Calculations on a Si dangling bond (backed by three Si, a centre of the Pb family) near the interface of SiO2 layer on Si(110) (0.8 Å into the Si from interface 2, total charge 0, reaction: Si• + H2 → Si-H + H) with HISS (remark: one path at one site in one model; the same calculation in HSE06 missed its lab check) yield a reaction energy from isolated reactants to isolated products of 1.15 eV.